Formula & Space group & System & Theory & net magnetization [μB per atom] \\
\hline
lead manganese bismuth oxide Pb$_3$MnBi$_2$O$_9$ & P$\bar{3}$m1 & lattice fixed to that of Ba$_3$MnBi$_2$O$_9$ & PBEsol & 0.2 \\
Ir-Co-Al compound Ir$_4$CoAl$_5$ & P4/mmm & (001)-plane biaxial strain: +1.2% & PBEsol & 0.0 \\
Co5Pd & P-3m1 & - & r2SCAN+SOC & 1.6 \\
beta-O & - & at a pressure of 1 GPa & TPSS & 1.0 \\